Calculated properties

With PBEsol, we obtain for a sheet of ordered SnTe1.5Se0.5 a WF of 5.09 eV.